transition-state theory on rev-vdW-DF2//r2SCAN+rVV10 run on a-HfO2 with a surface OH coverage of 6.7 per nm², reaction O-H* + ZnEt2 → O-ZnEt* + C2H6 (ZnEt2 = diethylzinc) at a full inhibitor layer of aniline (bound by aniline + OH* → C6H6N* + H2O; 4.2 per nm²), supercell area 1.19 nm², p_gas = 10 Pa (remark: not checked against measurements; one patch of a glass that a learned potential made; with estimated vibrations) finished: log10 of the net rate per site in s⁻¹, ignoring competing reactions (150 °C) = -12.7, log10 of the net rate per site in s⁻¹, ignoring competing reactions (250 °C) = -10.6, log10 of the net rate per site in s⁻¹, ignoring competing reactions (350 °C) = -9.2